Simulation summary

| formula | symmetry | system | method | unrelaxed formation energy [eV] | change of net moment [μB] |
|---|---|---|---|---|---|
| Ba2US6 | P4_2/nmc | neutral S vacancy defect (Vac_S), 8g site at (0.25, 0.56, 0.42), under S-rich conditions | r²SCAN+rVV10 | 0.99 | 0.0 |